Ca2BiS (space group R-3m, #166) by r2SCAN+rVV10 => computed bandgap 0.0 eV